polar orthorhombic (Pca21) HfO₂ with Ce on 25% of the cation sites, zero external stress, single Hf₂₄Ce₈O₆₄ SQS cell, concerted ferroelectric switching by O migration across the cation layers via Pbcm by DFT (PBEsol) (remark: the same calculation in r2SCAN+rVV10 missed its lab check; real films switch at far lower fields) => intrinsic coercive field from the path's steepest slope (forward) 15.2 MV/cm, intrinsic coercive field from the path's steepest slope (backward) 14.8 MV/cm
amorphous SiCN:H with a hydrogen content of 39 at.% (simulation cell Si₃₆N₂₂C₂₈H₅₄), one He atom, static structure, most stable location in one simulation box, center-to-nearest-atom distance in undisturbed glass: 3.08 Å, shortest contact: He···H 3.09 Å by r2SCAN+rVV10 (remark: the glass is a bond-switching model) => Bader charge of He -0.01 e, largest displacement of an atom of the glass 0.01 Å, strain energy of the glass 0.00 eV
HN(CH₃)₂(ads) → N(CH₃)₂(ads) + H(ads) on Si-terminated tetragonal WSi₂(112) by optB88-vdW//rev-vdW-DF2 (remark: the same calculation in rev-vdW-DF2 missed its lab check) => activation barrier from the adsorbed reactant 0.98 eV, energy of the transition state relative to the gas-phase reactant -0.47 eV
loss of one H from SiH₂OC(CH₃)(CHC(CH₃)(O))* to form SiHOC(CH₃)(CHC(CH₃)(O))* and H* on rhodium (211) by RPBE//rev-vdW-DF2 (remark: not checked against measurements; a bond is so stretched that an adsorbate may be little more than its pieces) => reaction energy (each species adsorbed separately) -0.47 eV